Calculated properties

Compound; Symmetry; Case; measured; Theory; Result
4H-ZnS; P63mc; +2.4% biaxial strain in the (0001) plane; unstrained ZnS (4H, P63mc): band gap 3.85 eV; DFT (LDA); calculated band gap 2.15 eV
hexagonal NbSb2W; P-6m2; -; -; DFT-PBE; "density of states within about 0.2 eV of the Fermi level 0.724 states/eV per atom; mean Fermi velocity 3.316 10⁵ m/s"